Computed values

The (110) face of Bi7Ta3O18 [C2/m] was studied in r²SCAN, where its surface energy per unit area equals 0.81 J/m². Within r²SCAN, MgZn2Se3 [Cmc21] is found to have a calculated bandgap energy of 2.41 eV. KCu4Se3 [P4/mmm] was studied in linear response in r²SCAN, where its electron-phonon coupling strength equals 0.32. Y3VO6 [R-3] was studied in Boltzmann equation in r²SCAN+U, where its relative contribution of phonon coherences to the lattice thermal conductivity at room temperature (BTE, r2SCAN+U) equals 13.78 % and its mean relative phonon linewidth at room temperature (BTE, r2SCAN+U) equals 2.75 %.